gaseous InH2; ωB97M-V//PBE0-D3(BJ); ground-state spin multiplicity 2
intermediate in the gas-phase ligand-exchange reaction MoO2Cl2 + AlH3 → MoH(O)2Cl + AlH2Cl, total spin 0, having both the existing and the new bonds; ωB97X-D3(BJ); Mo-Cl distance (bond that the reaction breaks) 2.51 Å; Mo-Cl Mayer bond order (bond that the reaction breaks) 0.55; Al-H distance (bond that the reaction breaks) 1.72 Å; Al-H Mayer bond order (bond that the reaction breaks) 0.39; Mo-H distance (bond that the reaction forms) 1.82 Å; Mo-H Mayer bond order (bond that the reaction forms) 0.51
restructured clean β-Si3N4(0001) after N-to-Cl exchange of 2.7 N nm⁻² at 3 Cl per N removed, reaction N(surface) + 3 HCl(g) → 3 Cl(surface) + NH3(g), 1.50 nm² surface cell; (RPA+rSE)@PBEsol//r2SCAN+rVV10 (remark: not checked against measurements; a rebuilt layer, which a real surface needn't reach; its edge-sharing tetrahedra may be unusually reactive); mean reaction energy (from zero up to this coverage) -5.04 eV
amorphous Ga-Zn oxide (Ga:Zn = 1:2), Ga atom (bonded to 4 O; to 5 O without the defect; 3.77 Å from the defect) at interstitial H (charge -1; as H on metal; nearest metals Zn at 1.6 Å, Zn at 1.6 Å, Zn at 2.6 Å, Zn at 2.8 Å and Zn at 3.5 Å); r2SCAN (remark: such values missed their lab check; a learned potential made the glass; usually not the lowest form at this charge; includes a lasting rearrangement of the glass); quadrupole coupling C_Q of ⁷¹Ga -15.1 MHz; field-gradient asymmetry η 0.32
amorphous indium zinc oxide with an atomic In:Zn ratio of 1:1, O atom (bonded to 2 In and 2 Zn; 3.29 Å from the defect) at interstitial H (charge +1; as a hydroxyl; nearest metals Zn at 2.3 Å, Zn at 2.5 Å, In at 2.6 Å, Zn at 2.9 Å and In at 2.9 Å); r2SCAN (remark: not checked against measurements; a learned potential made the glass; without the cell's charged background, about 0.2 eV higher per unit of positive charge; with the core hole its sign may differ); initial-state O 1s binding-energy shift (relative to its element's mean in the defect-free film) 0.00 eV; initial-state O 1s binding-energy shift (relative to the same atom without the defect) 0.14 eV
rutile-type TiO2 with 1 Y and 1 V substituted on the Ti sublattice per 8-formula-unit cell, lowest in energy of the arrangements tried, relaxed to σij = 0, Cm space group, indexed on the ideal rutile cell with a ≤ b; r2SCAN+rVV10 (remark: not checked against measurements; functionals give different forms of the rutile cell; undoped rutile TiO2 comes out much too soft; includes local shifts around the defects); mean polar displacement of Ti along a 0.003 Å; mean polar displacement of Ti along b 0.003 Å; mean polar displacement of Ti along c 0.005 Å
single W adatom on bare wurtzite ZnO(10-10), adsorption only, no surface reaction; PBEsol (remark: the same calculation in r2SCAN+rVV10 missed its lab check; rests on an intact structure that is metastable against reacting with the surface); binding energy against the free atom (positive if bound) 2.86 eV
bare Cu2O(111), ordered monolayer of the thiol C11H24OS (R-SH → RS* + H*, R = 11-hydroxyundecyl, H* on a surface anion), 3.23 molecules per nm², 1 per cell; BEEF-vdW on rev-vdW-DF2 geometries (remark: this kind of calculation missed its lab check; such changes were mostly too negative; a non-stoichiometric surface may be more stable; includes a rearrangement of the surface); change in work function on coating (the step in the vacuum level, with no band bending) -1.57 eV
clean Si(001)-(2×1) apart from the reaction site, reaction H* + H* → H2(g) (recombinative desorption) at neighbouring atoms of two dimers in one row (Ge-H and Ge-H), 2.36 nm² surface cell; RPBE//r2SCAN+rVV10 (remark: not checked against measurements; a state with two lone dangling bonds may have a lower, spin-polarized form); reaction energy (to the separated products) 0.53 eV; reaction energy (to the adsorbed products, before desorption) 0.55 eV; desorption energy of the gaseous product -0.02 eV
the reaction Ta(NH3)F5* → Ta(NH2)F5* + H* on N-terminated ε-TaN(10-11); harmonic transition-state theory on optB88-vdW//rev-vdW-DF2 (remark: the same calculation in rev-vdW-DF2 missed its lab check on barriers; a bond is so stretched that an adsorbate may be little more than its pieces; the barrier may be far too high, as the path may not begin at the reactant's lowest pose); log10 of the backward rate constant in s⁻¹ (300 °C, per site at unit coverages) -4.5
V_O near the a-Al2O3/a-In3GaZn2O8 interface, a-Al2O3 side, 3.3 Å from interface 1, site with 4 Al nearest neighbors; r2SCAN (remark: one site in one model; shallow levels aren't counted; a lower structure may be missing); stable charge across the gap of amorphous In3GaZn2O8 2 e
MoO2Cl2(g) + 3 CH3OH(g) → Mo(s) + 3 HCHO(g) + 2 HCl(g) + 2 H2O(g); RPBE//rev-vdW-DF2 (remark: this method missed its lab check, putting depositions too far uphill); electronic reaction energy 3.99 eV; reaction free energy with each gas at 1 bar (200 °C) 1.63 eV; reaction free energy with each gas at 1 bar (300 °C) 1.23 eV; reaction free energy with each gas at 1 bar (400 °C) 0.83 eV
solid-to-gas transition of Ru3(CO)12, 4 formula units per primitive cell of the P21/c molecular crystal; rev-vdW-DF2 (remark: this method missed its lab check on differences between like compounds); change in zero-point energy on sublimation -6.6 kJ/mol
reaction Cu(dmap)2* → Cu(CH3N(CH3)CH2CH(CH2)O)(dmap)* + H* on Al-terminated θ-CuAl2(001) precovered with 3.8 CH3 per nm², 1.83 nm² cell, dmap: 1-dimethylamino-2-propoxide; r2SCAN+rVV10//rev-vdW-DF2 (remark: the same calculation in rev-vdW-DF2 missed its lab check on clean surfaces' barriers; the surface itself rearranges; the layer rearranges into a higher form than its reference, and a lower one may exist; the search may have missed a lower arrangement of the layer); activation barrier from the adsorbed reactant 1.52 eV; energy of the transition state relative to the gas-phase reactant -3.36 eV
Pca2_1 ZrO2 (110) slab in vacuum (8 cation layers), c as the polar axis, biaxial strain of +1.5%, no adsorbates; r2SCAN+rVV10 (remark: not checked against measurements); polar displacement in the film's middle as a share of the bulk's (along the bulk's direction) 98 %; polar displacement of the cations relative to the anions in the film's middle (in-plane magnitude) 0.264 Å; polar displacement of the cations relative to the anions in the film's middle (out-of-plane magnitude) 0.000 Å
amorphous In-Ga-Zn-O (In:Ga:Zn = 4:2:3), O atom (bonded to 1 In, 1 Ga and 2 Zn; 2.97 Å from the defect) at an O vacancy (charge +2; the missing O was bonded to 3 In; nearest metals In at 2.3 Å, In at 2.4 Å, In at 2.7 Å, Ga at 3.0 Å and Zn at 3.1 Å); r2SCAN (remark: such values missed their lab check; a learned potential made the glass; includes a lasting rearrangement of the glass); quadrupole coupling C_Q of ¹⁷O 3.14 MHz; field-gradient asymmetry η 0.42
complexation of aqueous [NbO(OH)3(H2O)2] by NH3 to form [NbO(NH3)(OH)3(H2O)] with loss of H2O; r2SCAN-D4/SMD//B3LYP-D4 with 12 explicit outer waters (remark: not checked against measurements, and ωB97M-V/SMD's mean absolute error on binding constants is 1.8 log units); log10 of the equilibrium constant at 25 °C 2.4
decomposition of surface-bound OSiO to SiO* and O* on Ru/Si-terminated CsCl-type RuSi (110); r2SCAN+rVV10//rev-vdW-DF2 (remark: not checked against measurements; the surface itself rearranges; a pose that displaces a surface atom is lower); reaction energy (each species adsorbed separately) 0.75 eV
monoclinic (P21/c) HfO2 with Mn on 6.25% of the cation sites and compensating vacancies on 3.12% of the O sites, stress-free, one quasi-random Hf30Mn2O62 cell; LDA (remark: not checked against measurements); energy relative to the polar Pca21 phase -45.6 meV per formula unit
gaseous Bi(NH2), name: amidobismuth; ωB97M-V without VV10//ωB97X-D3(BJ) (remark: not checked against measurements); mean static electronic polarizability 8.97 Å³
amorphous In-Ga-Zn-O (In:Ga:Zn = 5:1:6), O atom (bonded to 2 In and 1 Ga; 2.94 Å from the defect) at an O vacancy (charge +2; the missing O was bonded to 3 In; nearest metals In at 2.3 Å, In at 2.5 Å, In at 3.0 Å, In at 3.2 Å and In at 3.3 Å); r2SCAN (remark: not checked against measurements; a learned potential made the glass; includes a lasting rearrangement of the glass; without the cell's charged background, about 0.2 eV higher per unit of positive charge; with the core hole its sign may differ); initial-state O 1s binding-energy shift (relative to its element's mean in the defect-free film) 0.38 eV; initial-state O 1s binding-energy shift (relative to the same atom without the defect) 0.64 eV
wurtzite aluminium nitride in P6_3mc, Ce at the Al position (Ce_Al), direction-averaged, q = +1, n_def = 1e20 cm⁻³, carrier-phonon scattering not included; r2SCAN + T-matrix and Boltzmann transport (remark: this method missed its lab check on dopants that give free carriers; the defect's scattering is probably a little low); reduction of the lattice thermal conductivity at 300 K 68 %; added thermal resistivity at 300 K 6.2 m K/kW
gas-phase electron-impact dissociative ionization e + IrH(PF3)2 → Ir(PF3)2⁺ + H + 2e; ωB97M-V//ωB97X-D3(BJ) (remark: not checked against measurements); thermochemical threshold energy at 0 K 10.76 eV
HCl on GaAs(100)(2×2) terminated by As dimers carrying one H per dimer, coverage 0.78 × 10¹⁴ cm⁻², molecular state; r2SCAN+rVV10; net Bader charge on the adsorbate -0.07 e; vacuum level shift on adsorption 0.11 eV